Calculated properties

solid Y(C5HMe4)3 (C5HMe4 has SMILES Cc1c(C)c(C)[cH-]c1C), molecular solid, space group: R-3, formula units per primitive cell: 2 by PBE0-D4//rev-vdW-DF2 (remark: the same calculation in rev-vdW-DF2 missed its lab check on differences between like compounds) => ΔE_sub (static, no vibrations) 122.9 kJ mol⁻¹, heat of sublimation at 298 K 118.6 kJ mol⁻¹, D4 term of the sublimation energy excluding zero-point and thermal effects 143.2 kJ mol⁻¹
gaseous BaO, name: barium monoxide by binary-encounter-Bethe (BEB) theory on Hartree-Fock orbitals with an ωB97M-V threshold (remark: not checked against measurements; too low, as an outer core shell is left out) => electron-impact total ionization cross section (TICS) at 8 eV 0.910 Å², electron-impact total ionization cross section (TICS) at 10 eV 2.35 Å², electron-impact total ionization cross section (TICS) at 12 eV 3.55 Å², electron-impact total ionization cross section (TICS) at 15 eV 4.95 Å², electron-impact total ionization cross section (TICS) at 20 eV 6.49 Å², electron-impact total ionization cross section (TICS) at 30 eV 8.02 Å²
hydroxylated m-HfO₂(001) with 7.6 bridging OH/nm², band of the bend of OH bonded to two Hf (mixed with the skeletal bend at OH bonded to two Hf; antisymmetric Hf-O stretch of OH bonded to two Hf; the 5th highest in wavenumber of 5 such; one mode per cell) at the reacting site after the step O-H* + HfCl4 → O-HfCl3* + HCl, 1.1 nm² surface cell by r2SCAN+rVV10 (remark: such values missed their lab check in r2SCAN+rVV10; the product may have lower forms; less sure, as it couples to atoms that were held) => wave number (harmonic) 525 cm^-1
an isolated pair of neutral Fe and Sr atoms, lowest electronic state found by scalar-relativistic r2SCAN => energy separation of the two lowest-lying electronic configurations found at an internuclear distance of 1.4 Å 0.43 eV, energy separation of the two lowest-lying electronic configurations found at an internuclear distance of 1.5 Å 0.16 eV, energy separation of the two lowest-lying electronic configurations found at an internuclear distance of 1.6 Å 0.71 eV, energy separation of the two lowest-lying electronic configurations found at an internuclear distance of 1.8 Å 0.46 eV, energy separation of the two lowest-lying electronic configurations found at an internuclear distance of 2 Å 0.52 eV, energy separation of the two lowest-lying electronic configurations found at an internuclear distance of 2.2 Å 0.07 eV
Si2H6 adsorbed on Si-terminated C54-TiSi2(111) precovered with 10.3 Cl per nm², 1.36 nm² cell by rev-vdW-DF2 (remark: the surface itself rearranges; the layer rearranges into a lower form than its reference; an adsorbed state may be short-lived; it may split as it lands; the layer has a lower arrangement that the search missed; may include a further rebuilding of the surface) => d_max(Si-H) within the adsorbate 1.50 angstrom, adsorbate Si–Si bond length 2.35 angstrom
wurtzite GaN alloyed with Y at 8.33% of the cation sites, stress-free, Ga₄₄Y₄N₄₈ SQS supercell, one configuration by r2SCAN+rVV10 (remark: not checked against measurements) => static dielectric constant in the c-plane, strain-clamped 10.12, c-axis static dielectric constant, strain-clamped 11.57
gas-phase ion-pair formation e⁻ + SnCl3(SMe) → SnCl3⁻ + SMe⁺ + e⁻ by ωB97M-V//ωB97X-D3(BJ) (remark: not checked against measurements) => thermochemical onset at 0 K 7.84 eV
XeF₂ adsorbed on low-cristobalite SiO₂(101) with a surface Si–CH₃ density of 4.9 nm⁻², adsorbed without dissociation, 0.61/nm² by RPBE-D3//r2SCAN+rVV10 (remark: not checked against measurements; at best metastable, as a reacted form is lower in r2SCAN+rVV10) => E_ads (negative for stable adsorption) -0.24 eV
zinc-blende GeSi [F-43m], Er on Si's site, ordered model, charge +1, Er relaxed off the site, no free-carrier scattering, 1e20 defects/cm³ by r2SCAN + T-matrix and Boltzmann transport (remark: this method missed its lab check on dopants that give free carriers; rough, as its electronic state depends on the k-points; the real, disordered material conducts heat much less well; sensitive to a small gap between the defect's levels) => average rate of phonon scattering by defects at 0.5 THz 0.13 ns⁻¹, average rate of phonon scattering by defects at 1 THz 10 ns⁻¹, average rate of phonon scattering by defects at 1.5 THz 85 ns⁻¹, average rate of phonon scattering by defects at 2 THz 48 ns⁻¹, average rate of phonon scattering by defects at 3 THz 130 ns⁻¹, average rate of phonon scattering by defects at 4 THz 110 ns⁻¹
an isolated pair of neutral Sc and Bi atoms, lowest electronic state found, head-on collision, by centre-of-mass energy by scalar-relativistic r2SCAN (remark: not checked against measurements) => minimum internuclear distance at a collision energy of 300 eV 0.903 angstrom, minimum internuclear distance at a collision energy of 1000 eV 0.652 angstrom, minimum internuclear distance at a collision energy of 3000 eV 0.4612 angstrom
gaseous TaI4 by PBE0-D3(BJ) => dipole moment of the molecule, μ 0.00 D, HOMO energy level -5.52 eV, calculated HOMO-LUMO energy gap 2.07 eV, E_ZPVE 6.5 kJ mol⁻¹, standard molar entropy S°_m(298 K) 441 J/(mol K), harmonic wavenumber of the strongest infrared band 228 cm^-1
gas-phase reaction SiCl(CH3)3 + Si(OH)(CH3)(OSiH3)2 → Si(CH3)(OSiH3)2(OSi(CH3)3) + HCl, second reactant: a molecular model of a silanol beside a methyl; surface modeled: a low-k organosilicate by transition-state theory with Eckart tunneling on PBE0-D3(BJ)//ωB97X-D3(BJ) (remark: not checked against measurements) => decadic logarithm of the reaction rate constant in cm³ per molecule per second at 100 °C in the high-pressure limit -30.4, decadic logarithm of the reaction rate constant in cm³ per molecule per second at 200 °C in the high-pressure limit -27.6, decadic logarithm of the reaction rate constant in cm³ per molecule per second at 300 °C in the high-pressure limit -25.7, decadic logarithm of the reaction rate constant in cm³ per molecule per second at 400 °C in the high-pressure limit -24.3
electron ionization of gaseous GaCl₂(NH₂) with neutral loss of GaCl₂ to leave NH₂⁺ and 2 free electrons by PBE0-D3(BJ)//ωB97X-D3(BJ) (remark: not checked against measurements) => thermochemical onset at 0 K 14.64 eV
solid Zn(C7H9N)2(C2H3OS)2 (C7H9N has SMILES Cc1cncc(C)c1, C2H3OS has SMILES CC(=O)[S-]), molecular solid, space group: P-1, formula units per primitive cell: 2 by rev-vdW-DF2 (remark: this method missed its lab check on differences between like compounds; this functional's sublimation energies depend on the pseudopotentials) => ΔE_sub (static, no vibrations) 189.9 kJ mol⁻¹, ΔH_subl at 298 K (est., static energy less 2RT) 185.0 kJ mol⁻¹, E_coh (relative to isolated molecules at the in-crystal geometry) 196.3 kJ mol⁻¹, intramolecular energy change on going from the crystal conformation to the relaxed gas-phase conformation -6.4 kJ mol⁻¹
GaF₃(01-12) with a single GaF₃ unit added, reaction Ga(CH3)2* + F* → GaF(CH3)2(g) at the added Ga atom (originally bonded to 6 F), 2.01 nm² supercell by RPBE//r2SCAN+rVV10 (remark: not checked against measurements; a state may be metastable) => etch product desorption energy 1.39 eV
aqueous reaction H2F2O2Si2 (SMILES F[Si]1(F)O[SiH2]O1) + H2O → SiF2(OH)(OSiH2OH), solutes in molecular (undissociated) form, 1 M in pure water, implicit solvation only by LC-ωPBE-D3(BJ)/SMD//B3LYP-D4 (remark: checked against only a few measurements) => ΔG_rxn at 25 °C -106.5 kJ mol⁻¹
EtSH adsorbed on bare bixbyite In2O3(111), coverage 0.56 per nm², intact by r2SCAN+rVV10 (remark: at best metastable, as a reacted form is lower in r2SCAN+rVV10) => shortest bond from adsorbate S to surface In 2.81 angstrom, length of the shortest S-H···O H-bond, measured from the adsorbate H atom to the acceptor 2.18 angstrom, largest change in S-H bond length on adsorption 0.022 angstrom
amorphous gallium zinc oxide with an atomic Ga:Zn ratio of 1:1, Ga atom (neighbours O at 1.83, 1.84, 1.84 and 1.92 Å; nearest metal Zn at 2.74 Å), quenched structure 2, no defects by DFT (r2SCAN) (remark: not checked against measurements; a learned potential made the glass) => initial-state Ga 1s binding energy relative to the average for gallium in the defect-free film 0.05 eV
Cl-covered Si(001)-2×1, with one C atom just under the site, reaction SiCl2(g) + Cl* → SiCl3* (insertion in a surface bond) at a surface Si atom, 2.36 nm² cell by rev-vdW-DF2//r2SCAN+rVV10 (remark: not checked against measurements) => binding energy before reaction (negative if bound) -0.29 eV, reaction energy from separated reactants to product -1.05 eV
ZrO₂ (polar orthorhombic Pca2₁) doped with Be on 6.25% of the cation sublattice and charge-balanced by vacancies on 3.12% of O sites, stress-free, single Zr₃₀Be₂O₆₂ special quasirandom structure, collective polarization reversal through the Pbcm intermediate with oxygen crossing the cation planes by DFT (r2SCAN) (remark: the same calculation in r2SCAN+rVV10 missed its lab check; real films switch at far lower fields) => forward intrinsic coercive field (maximum-slope estimate from the switching path) 20.5 MV/cm, homogeneous-switching coercive field from the path's steepest slope, backward 21.7 MV/cm
oxygen atom adsorbed on the Al/Ni termination of NiAl(110), most favorable site, 1.4 O atoms nm⁻² by rev-vdW-DF2 => maximum relaxation distance of any host atom 0.16 angstrom, elastic energy of the host crystal 0.17 eV
Ta at the Σ7 (321)[-111] symmetric tilt grain boundary in bcc Mo, most stable site, one solute atom per 0.93 nm² by DFT (r2SCAN) => distance between the tantalum solute and its closest molybdenum neighbor 2.76 angstrom, QTAIM charge of the Ta solute 0.66 e, Ta solute Voronoi volume 18.7 Å^3
intermetallic Al₂Ti [#65], Al content 0.2 at.% above stoichiometry, b axis longer than a by PBEsol + transition-state theory with r2SCAN vibrations (remark: the same calculation in r2SCAN missed its lab check on diffusion in compounds; a lower path may exist) => diffusion activation energy Q of Ti along [010] for net transport, not tracer diffusion, at 300 °C 3.01 eV, log10 D_Ti (cm²/s) at 100 °C, ∥ b, net transport, not tracer -42.9, log10 D_Ti (cm²/s) at 300 °C, ∥ b, net transport, not tracer -28.7, log10 D_Ti (cm²/s) at 400 °C, ∥ b, net transport, not tracer -24.8
amorphous indium zinc oxide with an atomic In:Zn ratio of 1:5, In atom (with a share of the trapped electrons; neighbours O at 2.08, 2.13 and 2.18 Å; nearest metal In at 2.98 Å; 1.76 Å from the defect) at an O vacancy (charge 0; the missing O was bonded to 3 In; nearest metals In at 1.8 Å, In at 1.9 Å, In at 2.3 Å, Zn at 3.1 Å and Zn at 3.2 Å) by DFT (r2SCAN) (remark: not checked against measurements; a learned potential made the glass; with the core hole its sign may differ) => initial-state In 1s binding energy relative to the average for indium in the defect-free film 0.53 eV, initial-state ΔBE(In 1s) vs. the same atom without the defect 0.41 eV